DFT results

- the reaction Zr(CH3O)(CH3)* → Zr(CH3)* + CH3O* on Al-terminated D023-ZrAl3(110): rev-vdW-DF2 (remark: this method puts whole depositions too far uphill) reaction energy E_rxn, non-interacting separate adsorbates 0.40 eV